When one impact of a neutral 25 eV C atom on clean (-111) surface of monoclinic HfO2 (incidence ⊥ surface, O 0.80 Å off the incident axis at depth 1.2 Å, Hf 1.59 Å off it at depth 1.2 Å, slab T = 0 K, depth from the top host atom (+ below, − above)) is calculated with r2SCAN molecular dynamics (remark: the total energy wasn't well conserved; one trajectory, not a mean), the kinetic energy of the substrate at t = 17.5 fs is 2.53 eV, the kinetic energy of the substrate at t = 20.3 fs is 8.20 eV, the kinetic energy of the substrate at t = 38.9 fs is 10.85 eV, the kinetic energy of the substrate at t = 73 fs is 7.24 eV, the kinetic energy of the substrate at t = 109 fs is 9.80 eV and the kinetic energy of the substrate at t = 203.5 fs is 11.28 eV.
We ran r2SCAN molecular dynamics on one impact of a neutral 5 eV O atom on amorphous SiO2 bearing F, in a rearranged configuration (incidence ⊥ surface, F 0.56 Å off the incident axis at depth 1.4 Å, Si 0.92 Å off it at depth 2.3 Å, slab T = 0 K, depth from the top host atom (+ below, − above)) (remark: the total energy wasn't well conserved; one trajectory, not a mean; a learned potential made the glass) and found that its kinetic energy of the substrate at t = 72.8 fs is 1.12 eV, its kinetic energy of the substrate at t = 88.6 fs is 1.52 eV, its kinetic energy of the substrate at t = 114.9 fs is 2.25 eV, its kinetic energy of the substrate at t = 139.1 fs is 1.61 eV, its kinetic energy of the substrate at t = 220.1 fs is 2.03 eV and its kinetic energy of the substrate at t = 261.8 fs is 1.82 eV.